DFT results

With PBE+D3(BJ), we obtain for PtBi₂ (space group I4/mmm, #139) an a of 3.394 Å, a c of 12.62 Å, a mass per unit volume of 14.00 g/cm³ and a mean NN distance of 2.971 Å. In the lab, PtBi2 (pyrite, Pa-3) shows a density of 13.526 g/cm³ (298 K).